| crystal | system | theory | remark | Ni 2p3/2 core-level binding energy (CLBE, Fermi-level reference, aligned to one measured peak) [eV] |
|---|---|---|---|---|
| adsorbate-free W(110) | Ni atom (in C3NiO3; bonded to 3 C, and to 3 W of the surface) of the adsorbed product of the step Ni(CO)4 → Ni(CO)3* + CO*, adsorbed at a surface density of 0.88 × 10¹⁴ per cm² | RPBE ΔSCF on r2SCAN+rVV10 geometries | its lab check passed, but had no case like this; its calibration, in a metal, may not carry over; the product may have lower forms; less sure for a transition metal in a compound | 853.48 |
| bare NiSi(010), in the setting Pnma, whose b is the shortest axis | surface Ni atom (bonded to 4 Si, and to O of the adsorbate; 0.1 Å above the adsorbate-free surface's top heavy atom) beside intact adsorbed Si(OEt)4, coverage 0.44 per nm² | PBEsol ΔSCF on r2SCAN+rVV10 geometries | its lab check passed, but had no case like this; the thin slab distorts; the surface is metastable, as it has a lower form; its calibration, in a metal, may not carry over | 852.85 |